Computed values

crystal, system, method, remark, result
"Si-Br hydrolysis (aq., HF-assisted, Si(SiH3)3-Br cluster for post-halogen-etch Si)", "3 further explicit waters, etchant at 1 mol/L, associative path", DLPNO-CCSD(T)/CBS//B3LYP-D4 plus ωB97M-V/SMD solvation, this method missed its lab check, "ΔG(separated reactants → reactant complex) at 25 °C 36.0 kJ/mol; relative Gibbs energy of the intermediate adduct (25 °C, separated reactants taken as zero) 37.2 kJ/mol; Gibbs energy ΔG of the post-reactive complex relative to the reactants at infinite separation (25 °C) 25.2 kJ/mol"
"the aqueous cleavage of the Si-O bond of C8H24O4Si4 (SMILES C[Si]1(C)O[Si](C)(C)O[Si:1](C)(C)[O:2][Si](C)(C)O1, between its mapped atoms) by OH⁻", "3 further explicit waters, etchant at 1 mol/L, associative path", ωB97M-V/SMD//B3LYP-D4, this method missed its lab check, "ΔG(separated reactants → reactant complex) at 25 °C 32.9 kJ/mol; Gibbs free energy change at 25 °C from the separated reactants to transition state 1 (Si-O bond-forming step) 72.6 kJ/mol; relative Gibbs energy of the intermediate adduct (25 °C, separated reactants taken as zero) 61.6 kJ/mol; Gibbs free energy of TS2 (Si–O bond cleavage) relative to the separated reactants at 25 °C 83.0 kJ/mol; Gibbs energy ΔG of the post-reactive complex relative to the reactants at infinite separation (25 °C) 16.6 kJ/mol"
water attack on the SiN_x model cluster Si(NHSiH3)2(NH2)-NH2 in the aqueous phase with rupture of the Si–N bond, "3 further explicit waters, in pure water, associative path", r2SCAN-D4/SMD//B3LYP-D4, this method missed its lab check, "ΔG(separated reactants → reactant complex) at 25 °C 8.4 kJ/mol; Gibbs free energy change at 25 °C from the separated reactants to transition state 1 (Si-O bond-forming step) 69.7 kJ/mol; relative Gibbs energy of the intermediate adduct (25 °C, separated reactants taken as zero) -13.5 kJ/mol; Gibbs free energy of TS2 (Si–N bond cleavage) relative to the separated reactants at 25 °C -8.4 kJ/mol; Gibbs energy ΔG of the post-reactive complex relative to the reactants at infinite separation (25 °C) -45.9 kJ/mol"
wet-etch step in which aqueous F⁻ breaks the Ge-Sn bond of the GeSn cluster model GeH2(OH)-SnH3, "3 further explicit waters, etchant at 1 mol/L, direct path with no adduct", r2SCAN-D4/SMD//B3LYP-D4, this method missed its lab check, "ΔG(separated reactants → reactant complex) at 25 °C 21.5 kJ/mol; ΔG(TS1) vs. separated reactants (Ge-F forms, Ge-Sn breaks, 25 °C) 95.7 kJ/mol; relative Gibbs energy ΔG of the intermediate (bond cleaved, incoming group bound to the central atom, 25 °C, separated reactants as zero) 68.2 kJ/mol; ΔG_TS2 (Ge-O bond forming + H transfer, T = 25 °C, relative to the free reactants) 111.6 kJ/mol; Gibbs energy ΔG of the post-reactive complex relative to the reactants at infinite separation (25 °C) 49.8 kJ/mol"